Computed values

Al3Ni5 in Cmmm, O at a vacancy of Ni near Ni on Al's site, replacing one 2b Al atom, with the a axis shorter than b by DFT (r2SCAN) (remark: not checked against measurements; probably only metastable against splitting into two defects; it's magnetic in only some functionals) → formation energy relative to that of off-center O on Al's site, at the 2b Al site -0.55 eV